{"compound": "antipolar orthorhombic (Pbca) ZrO2 doped with 6.25 cat.% Al, charge-compensated by oxygen vacancies on 1.56% of the O sites", "system": "epitaxial constraint: polar phase (001), biaxial strain +1%, orientation of lowest energy for this phase, 1 SQS, Zr30Al2O63", "method": "HSE06 on r2SCAN+rVV10 geometries", "remark": "not checked against measurements", "energy relative to the polar Pca21 film [meV per formula unit]": 17.7}
{"compound": "MoO2(acac)* → MoO2* + acac* on Mo(321)", "system": "acac: acetylacetonate", "method": "r2SCAN+rVV10//rev-vdW-DF2", "remark": "this method puts whole depositions too far uphill", "reaction energy (each species adsorbed separately) [eV]": -0.75}
{"compound": "conversion of adsorbed cyclic CCCHCHCH into adsorbed CCHCHCHC on NiSi2(111) with Si termination", "method": "harmonic transition-state theory on rev-vdW-DF2", "remark": "this method missed its lab check on barriers; the surface itself rearranges", "log10 of the backward rate constant in s⁻¹ (300 °C)": 1.4}
{"compound": "YAl3N4", "space_group": "Cm", "system": "In on Al's site, an ordered alloy, on the 2a site with 4 N neighbours at a mean 1.96 Å", "method": "r2SCAN with HSE06 band edges", "remark": "a charge may not be stable; a lower state may be missing; the host's gap may be too narrow", "transition level above valence band (0/-2) [eV]": 3.60, "transition level below conduction band (0/-2) [eV]": 0.10}
{"compound": "clean TiN(100)", "system": "reaction Ru(tmm)(CO)3 → Ru(tmm)(CO)2* + CO* (Ru(tmm)(CO)3 = tricarbonyl(trimethylenemethane)ruthenium) at a full inhibitor layer of ethanethiol (bound by EtSH → C2H5S* + ½ H2; 5.0 per nm²), less one molecule per cell,, 1.78 nm² of surface per supercell", "method": "r2SCAN+rVV10", "remark": "not checked against measurements", "reaction energy (from the separated reactants to the adsorbed products) [eV]": -0.26}
{"compound": "gas-phase dissociative ionization e⁻ + Mg(NHMe)2 → Mg(NHMe)⁺ + NHMe + 2 e⁻", "method": "ωB97M-V//ωB97X-D3(BJ)", "remark": "not checked against measurements", "thermochemical threshold energy at 0 K [eV]": 10.14}
{"compound": "MoC", "space_group": "P-6m2", "system": "Ru migration by the vacancy mechanism, on Mo's site, paired with a vacancy of Mo", "method": "RPBE on r2SCAN geometries", "remark": "the same calculation in r2SCAN missed its lab check", "activation energy of diffusion at a fixed vacancy concentration [eV]": 2.95}
{"compound": "HF/Ge(100) at a coverage of 3.1 HF per nm², starting from the clean p(2×2) buckled-dimer surface", "system": "removal of one surface atom as GeF(g), periodic surface cell, 1.28 nm² in area", "method": "r2SCAN+rVV10", "remark": "not checked against measurements; an upper bound", "removal energy (at the easiest site found, with any ligands taken from the surface) [eV]": 4.97}
{"compound": "zinc-blende AlAs", "space_group": "F-43m", "system": "interstitial Co", "method": "DFT (r2SCAN)", "remark": "this charge state isn't settled", "distance from the Co atom to its nearest neighbour, As (charge 0) [Å]": 2.37}
{"compound": "hydroxylated m-ZrO2(-111), bridging OH coverage 4.5 nm⁻²", "system": "reaction O-H* + SiMe2(NMe2)2 → O-SiMe2(NMe2)* + HNMe2 (SiMe2(NMe2)2 = bis(dimethylamino)dimethylsilane), 1.33 nm² of surface per supercell", "method": "rev-vdW-DF2//r2SCAN+rVV10", "remark": "r2SCAN+rVV10 missed its lab check on barriers", "transition-state energy (relative to the separated reactants) [eV]": -0.43}
{"compound": "amorphous InGaZnO4 (a-InGaZnO4)", "system": "Zn atom (bonded to 3 O; to 4 O without the defect; 1.66 Å from the defect) at an O vacancy (charge 0; the missing O was bonded to 1 Ga and 3 Zn; nearest metals Zn at 1.7 Å, Zn at 1.8 Å, Ga at 1.8 Å, Zn at 2.6 Å and In at 3.4 Å)", "method": "HSE06 on r2SCAN geometries", "remark": "such values missed their lab check; a learned potential made the glass", "quadrupole coupling C_Q of ⁶⁷Zn [MHz]": 17.3}
{"compound": "a-Al2O3/a-InGaZnO4 stack", "system": "Ga atom (bonded to 4 O at 1.76 to 1.92 Å; 5.9 Å from the defect's centre; 2.2 Å into the amorphous InGaZnO4 from the interface) at C on O's site with added H (charge +4; spin moment 1 μB; 0.4 Å into the amorphous InGaZnO4 from the interface) in a stack", "method": "HSE06 ΔSCF", "remark": "atoms' shifts narrowly missed their lab check; one small model of the interface; the mean of any spin-split line; includes a wider rearrangement of the stack; atoms move off their sites; a lower structure may be missing", "core-level Ga 2p binding-energy shift (relative to the mean line inside the amorphous InGaZnO4 without the defect) [eV]": 0.24}
{"compound": "CoAl", "space_group": "Pm-3m", "system": "free-standing 0.8 nm thick (110) film, 4 atomic layers, 300 K, current along [1-10]", "method": "RPBE on rescaled PBEsol geometries", "remark": "not checked against measurements", "ballistic conductance per width (Fermi level shifted by -0.2 eV) [G₀/nm]": 7.79, "ballistic conductance per width (Fermi level shifted by -0.1 eV) [G₀/nm]": 7.54, "ballistic conductance per width (Fermi level shifted by +0.1 eV) [G₀/nm]": 5.15, "ballistic conductance per width (Fermi level shifted by +0.2 eV) [G₀/nm]": 6.77}
{"compound": "freestanding HfO2 membrane with (-101) faces and 8 cation layers, derived from the monoclinic P21/c polymorph", "system": "NH3 adsorbed on both faces, 3 per 35 Å² on each", "method": "r2SCAN+rVV10", "remark": "the same calculation in HSE06 missed its lab check; some molecules are loosely bound and turn easily; sensitive to the arrangement of H; the k-mesh can miss a band edge", "ionisation energy (from the bulk band edge, face with the higher vacuum level) [eV]": 4.67, "ionisation energy (from the bulk band edge, face with the lower vacuum level) [eV]": 4.16}
{"compound": "O vacancy with added S near the amorphous SiO2/amorphous InGaZnO4 interface (model 2)", "system": "a-InGaZnO4 side of interface 2, d = 1.3 Å", "method": "hybrid DFT (HSE06)", "remark": "one site in one model; a metastable level; the glass itself may hold the carrier; this method missed its lab check", "transition level above valence band of amorphous InGaZnO4 (+1/0) [eV]": 0.89}
{"compound": "wurtzite AlN with Mg on 25% of the cation sites and Ta on 12.5% of the cation sites", "system": "(0001) film at 0% biaxial strain, one quasi-random Al30Mg12Ta6N48 cell", "method": "DFT (LDA)", "remark": "the same calculation in r2SCAN+rVV10 missed its lab check", "optical permittivity perpendicular to c": 5.13, "optical permittivity along c": 5.57}